Computed values

1. Al2CO5 (P-1): HSE06+D3 formation energy -2.49 eV per atom